vapor-phase ligand metathesis of TaH3Br2 with SiH4 giving TaH4Br and SiH3Br by ωB97X-D3(BJ) → length of the first reactant's tantalum–bromine bond undergoing reaction 2.40 Å, Mayer bond order of the reacting Ta-Br bond in the first reactant 1.21, Hirshfeld charge of Ta in the first reactant 0.46 e, length of the reacting Si–H bond in the second reactant 1.48 Å, second-reactant Mayer bond order for the Si–H bond that undergoes reaction 0.96, Hirshfeld partial charge on the Si atom of the second reactant 0.29 e
ligand-exchange intermediate for TaHBr4(g) + BH3(g) → TaH2Br3(g) + BH2Br(g), in the singlet state, with the new bonds and those yet to be cleaved by ωB97X-D3(BJ) → scissile Ta–Br bond distance 2.70 Å, Ta–Br Mayer BO (bond cleaved in the reaction) 0.51, scissile B–H bond distance 1.27 Å, B–H Mayer BO (bond cleaved in the reaction) 0.60, r_Ta–H (bond formed during the reaction) 1.97 Å, Mayer bond order (MBO) of the Ta–H bond created during the reaction 0.33